- Pt2Ni2GeSi (space group P4mm), neutral Si vacancy, 24-atom cell, from the pure elements: hybrid DFT (HSE06) (remark: doubtful: it includes the strain energy of another functional's geometry) formation enthalpy 3.54 eV